Calculations on gaseous AsMe2(NEt2) (name: (diethylamino)dimethylarsine) with ωB97M-V//ωB97X-D3(BJ) yield a cation relaxation energy (E$_{relaxed}$ − E$_{neutral}$ geometry) of -0.68 eV.

Calculations on gaseous Ti(OMe)4(AsH3) (name: (arsine)tetramethoxotitanium) with ωB97M-V//ωB97X-D3(BJ) yield a cation ΔE$_{relax}$ (neutral geometry → loosely bound fragments) of -2.54 eV.

Calculations on gaseous Ti(SiMe3)(OMe)3 (name: trimethoxo(trimethylsilyl)titanium) with ωB97M-V//ωB97X-D3(BJ) yield a positive-ion energy change on relaxing from the neutral's geometry (ion undergoes rearrangement) of -2.50 eV.

Calculations on gaseous Cr(CO)4(NH3) (name: amminetetracarbonylchromium) with ωB97M-V//ωB97X-D3(BJ) (remark: a ground state's spin is unsure) yield a cation relaxation energy (E$_{relaxed}$ − E$_{neutral}$ geometry) of -0.66 eV.